Calculated properties

DFT (r2SCAN) run on RbCuMnS₂ (I4̄m2) finished: main component Vzz of the EFG tensor at S = 2.40 ×10²¹ V/m², EFG asymmetry parameter η at the S site = 0.03, S quadrupolar coupling constant CQ (absolute value) = 4.03 MHz, highest S NQR frequency = 2.02 MHz
r2SCAN+rVV10 shifted to the HSE06 gap run on Ba(OH)₂·3H₂O (Pnma) finished: refractive index at 589 nm for light polarized along a = 1.58, refractive index nb at 589 nm = 1.60, refractive index along the c axis at 589 nm = 1.59
r2SCAN+rVV10 shifted to the HSE06 gap run on Ba₂ScAlSe₅ (Cmc2₁) finished: calculated blueshift of the absorption onset from the bandgap = 0.55 eV, optical absorption edge at 10 μm⁻¹ (direct transitions only) = 3.51 eV, linear absorption coefficient (direct transitions, 589 nm) = 0.00 per μm, limiting efficiency of a 0.5-micrometre-thick solar cell based on the direct absorption spectrum = 5.4 %
DFT (r2SCAN) run on FrRhH₄ (C2/c) finished: splitting of the top two valence bands = 0.00 eV
DFT (r2SCAN) run on Y₃MnPd₁₂ (P4/mmm) finished: Y 4d projected DOS at the Fermi level (states/eV per Y atom) = 0.41, Mn 3d projected DOS at the Fermi level (states/eV per Mn atom) = 0.27, Pd 4d projected DOS at the Fermi level (states/eV per Pd atom) = 0.43
DFT (r2SCAN) run on NdIrGe₂ (Immm) (remark: metallic, and in good metals electrons carry most of the heat) finished: B/G = 1.98, longitudinal speed of sound = 4.58 km s⁻¹, vt = 2.52 km s⁻¹, average speed of sound = 2.81 km s⁻¹, TD = 309 K, minimum lattice contribution to the thermal conductivity = 0.73 W/(m·K)
r2SCAN+rVV10 shifted to the HSE06 gap run on C16H4N4Cl4 (P-1) finished: principal refractive index at 589 nm (axis inclined 48° to c) = 1.64, refractive index at 589 nm for light polarized at 36° to a = 2.08, refractive index n at 33° from [010] (λ = 589 nm) = 4.44
r2SCAN+rVV10 run on NbV₂S₆ (C2/m) finished: main component Vzz of the EFG tensor at Nb = -6.51 ×10²¹ V/m², EFG asymmetry parameter η at the Nb site = 0.24, Nb quadrupolar coupling constant CQ (absolute value) = 50.4 MHz, highest Nb NQR frequency = 8.36 MHz, main component Vzz of the EFG tensor at V = -3.67 ×10²¹ V/m², EFG asymmetry parameter η at the V site = 0.26